Computed values

Compound & System & Functional & Remark & Result \\
\hline
F diffusion along the coincidence interface of Mo(110) with Ti-terminated TiN(111) & matched at 14:13 surface cells, rotated by 0.8°, TiN strained by 0.2% and -2.7% & PBEsol & the same calculation in r2SCAN missed its lab check; an idealized interface & E$_a$ along [-111], with any defect formation energy included 1.36 eV; E$_a$ along [1-12], with any defect formation energy included 1.36 eV; change in diffusion activation energy from bulk to boundary (direction of lowest activation energy) 0.70 eV; effective boundary activation energy with segregation, Q$_{gb}$ + E$_{seg}$, minus the bulk activation energy (lowest-Q direction) -2.12 eV \\
F diffusion along the coincidence interface of Cu(111) with Ru(0001) & matched at 13:12 surface cells, rotated by 16.1°, Ru strained by -2.7% and -2.7% & PBEsol & the same calculation in r2SCAN missed its lab check; an idealized interface & E$_a$ along [-101], with any defect formation energy included 1.48 eV; E$_a$ along [1-21], with any defect formation energy included 1.48 eV; change in diffusion activation energy from bulk to boundary (direction of lowest activation energy) 0.27 eV; effective boundary activation energy with segregation, Q$_{gb}$ + E$_{seg}$, minus the bulk activation energy (lowest-Q direction) -0.22 eV \\
migration of C atoms through the bulk molybdenum lattice & - & r2SCAN+rVV10 & the same calculation in r2SCAN missed its lab check & total activation energy for diffusion 1.34 eV \\
migration of P atoms through the bulk ruthenium lattice & - & PBEsol & the same calculation in r2SCAN missed its lab check & total activation energy for diffusion 3.96 eV \\
H migration along the Σ5 (310)[001] symmetric tilt grain boundary in fcc Al & - & RPBE & the same calculation in r2SCAN missed its lab check & E$_a$ along [001], with any defect formation energy included 0.22 eV; E$_a$ along [1-30], with any defect formation energy included 0.27 eV; change in diffusion activation energy from bulk to boundary (direction of lowest activation energy) 0.04 eV; effective boundary activation energy with segregation, Q$_{gb}$ + E$_{seg}$, minus the bulk activation energy (lowest-Q direction) -0.23 eV \\
diffusion of Al along the Σ11 (113)[1-10] symmetric tilt GB in fcc Rh & - & r2SCAN & this method missed its lab check & E$_a$ along [1-10], with any defect formation energy included 2.36 eV; E$_a$ along [33-2], with any defect formation energy included 3.10 eV; change in diffusion activation energy from bulk to boundary (direction of lowest activation energy) -1.11 eV; effective boundary activation energy with segregation, Q$_{gb}$ + E$_{seg}$, minus the bulk activation energy (lowest-Q direction) -1.20 eV \\
S diffusion along the Σ7(321)[-111] STGB in fcc Ir & - & PBEsol & the same calculation in r2SCAN missed its lab check & E$_a$ along [-111], with any defect formation energy included 2.26 eV; E$_a$ along [1-45], with any defect formation energy included 2.81 eV; change in diffusion activation energy from bulk to boundary (direction of lowest activation energy) -0.76 eV; effective boundary activation energy with segregation, Q$_{gb}$ + E$_{seg}$, minus the bulk activation energy (lowest-Q direction) -2.79 eV \\
Zn diffusion along the coincidence interface of Cu(111) with Ti(0001) & matched at 4:3 surface cells, rotated by 30°, Ti strained by -0.6% and -0.6% & PBEsol & the same calculation in r2SCAN missed its lab check; an idealized interface & E$_a$ along [-101], with any defect formation energy included 1.51 eV; E$_a$ along [1-21], with any defect formation energy included 1.51 eV \\
S diffusion along the coincidence interface of Rh(111) with Ti-terminated TiN(111) & matched at 16:13 surface cells, rotated by 13.9°, TiN strained by -0.4% and -0.4% & r2SCAN & this method missed its lab check; an idealized interface; may depend on the cell's width & E$_a$ along [-101], with any defect formation energy included 2.52 eV; E$_a$ along [1-21], with any defect formation energy included 2.52 eV; change in diffusion activation energy from bulk to boundary (direction of lowest activation energy) 0.35 eV; effective boundary activation energy with segregation, Q$_{gb}$ + E$_{seg}$, minus the bulk activation energy (lowest-Q direction) -0.39 eV \\
Mn diffusion along the coincidence interface of Cu(111) with Ta-terminated WC-type TaN(0001) & domain-matched at 4:3 surface unit cells, 30° twist, TaN carrying strains of -0.6% and -0.6% & PBEsol & the same calculation in r2SCAN missed its lab check; an idealized interface & E$_a$ along [-101], with any defect formation energy included 1.36 eV; E$_a$ along [1-21], with any defect formation energy included 1.36 eV; change in diffusion activation energy from bulk to boundary (direction of lowest activation energy) -0.67 eV; effective boundary activation energy with segregation, Q$_{gb}$ + E$_{seg}$, minus the bulk activation energy (lowest-Q direction) -0.84 eV \\
interfacial diffusion of Ar at the Ru(0001)/TiN(111) coincidence interface with Ti-terminated TiN & domain-matched at 16:13 surface unit cells, 13.9° twist, TiN carrying strains of 0.3% and 0.3% & r2SCAN & this method missed its lab check; an idealized interface & E$_a$ along [2-1-10], with any defect formation energy included 3.30 eV; E$_a$ along [01-10], with any defect formation energy included 3.30 eV; change in diffusion activation energy from bulk to boundary (direction of lowest activation energy) -0.41 eV; effective boundary activation energy with segregation, Q$_{gb}$ + E$_{seg}$, minus the bulk activation energy (lowest-Q direction) -2.28 eV \\
Si self-diffusion along the Σ5 (001) twist grain boundary in diamond-cubic Si & q = 0 & r2SCAN & not checked against measurements & E$_a$ along [310], with any defect formation energy included 3.49 eV; E$_a$ along [-130], with any defect formation energy included 3.50 eV \\
interfacial diffusion of C at the Cu(111)/α-Al$_2$O$_3$(0001) coincidence interface with Al termination & domain-matched at 13:4 surface unit cells, 13.9° twist, Al$_2$O$_3$ carrying strains of -4.2% and -4.2% & RPBE & the same calculation in r2SCAN missed its lab check; an idealized interface; the cell's two interfaces act on each other across the thin layer & E$_a$ along [-101], with any defect formation energy included 0.75 eV; E$_a$ along [1-21], with any defect formation energy included 0.75 eV \\
Cl diffusion along the coincidence interface of Mo(110) with bcc Ta(110) & 9:8 coincidence cell, rotation angle 19.5°, Ta strained by 1.1% and 1.1% & r2SCAN & this method missed its lab check; an idealized interface; metastable, as the host can rebuild around the defect; the defect probably lies lower away from the interface; an atom of the conductor has entered the other material & E$_a$ along [-111], with any defect formation energy included 3.74 eV; E$_a$ along [1-12], with any defect formation energy included 3.74 eV; change in diffusion activation energy from bulk to boundary (direction of lowest activation energy) 0.67 eV; effective boundary activation energy with segregation, Q$_{gb}$ + E$_{seg}$, minus the bulk activation energy (lowest-Q direction) -1.17 eV \\
Ti diffusion along the coincidence interface of Ru(0001) with Ta-terminated WC-type TaN(0001) & domain-matched at 16:13 surface unit cells, 13.9° twist, TaN carrying strains of 2.2% and 2.2% & RPBE & the same calculation in r2SCAN missed its lab check; an idealized interface & E$_a$ along [2-1-10], with any defect formation energy included 3.48 eV; E$_a$ along [01-10], with any defect formation energy included 3.48 eV; change in diffusion activation energy from bulk to boundary (direction of lowest activation energy) -1.25 eV; effective boundary activation energy with segregation, Q$_{gb}$ + E$_{seg}$, minus the bulk activation energy (lowest-Q direction) -1.45 eV \\
Al diffusion along the coincidence interface of Cu(111) with Al-terminated wurtzite AlN(0001) & matched at 13:9 surface cells, rotated by 13.9°, AlN strained by -2.2% and -2.2% & RPBE & the same calculation in r2SCAN missed its lab check; an idealized interface & E$_a$ along [-101], with any defect formation energy included 1.62 eV; E$_a$ along [1-21], with any defect formation energy included 1.62 eV; change in diffusion activation energy from bulk to boundary (direction of lowest activation energy) -0.02 eV; effective boundary activation energy with segregation, Q$_{gb}$ + E$_{seg}$, minus the bulk activation energy (lowest-Q direction) -0.02 eV \\